| Compound | System | Functional | Remark | Minimum log10 ratio of the uptake rate on W(110) to that on Si3N4 at 550 °C | Upper limit of log10 of the uptake rate on W(110) over that on Si3N4 at 550 °C |
|---|---|---|---|---|---|
| uncovered W(110) vs. NH2/NH-terminated amorphous Si3N4 (4.3 and 4.3 per nm² respectively) | initial uptake of MoCl5 after the inhibitor p-toluidine (100 Pa; a full layer wherever it stays), precursor at 10 Pa | transition-state theory on optB88-vdW//r²SCAN+rVV10 (no better than guessing on published processes) | r2SCAN+rVV10 missed its lab check on sticking probabilities; first steps on ideal surfaces, not a film's selectivity; one patch of a glass that a learned potential made; the limits are for a further step that takes 1 s or no time; the slab has a lower form; this approach missed its lab check on selectivity; uptake on Si3N4 may be too high; uptake on W(110) may be too high | -12.3 | 0.4 |